DFT results

HSE06+D3(BJ)//r²SCAN+rVV10 run on Zn_2 on H-terminated Si(100)-(2×1), one H per dimer atom, lowest-energy isomer identified, without surface reaction (remark: the same calculation in r2SCAN+rVV10 missed its lab check) finished: −E_form per atom of the adsorbed cluster, relative to isolated adatoms (positive = stable) = -0.04 eV, E_(N−1) + E1 − EN (adsorbed clusters and isolated adatom) = -0.07 eV, per-atom atomisation energy of the adsorbed cluster into gas-phase atoms, leaving the clean slab = 0.41 eV
GGA-PBEsol run on manganese cluster (n = 2) on a bare theta-phase TaN(0001) substrate with an tantalum-terminated surface, lowest-energy isomer identified, without surface reaction (remark: the same calculation in r2SCAN+rVV10 missed its lab check; its magnetic state differs between methods) finished: −E_form per atom of the adsorbed cluster, relative to isolated adatoms (positive = stable) = 0.19 eV, E_(N−1) + E1 − EN (adsorbed clusters and isolated adatom) = 0.39 eV, per-atom atomisation energy of the adsorbed cluster into gas-phase atoms, leaving the clean slab = 3.96 eV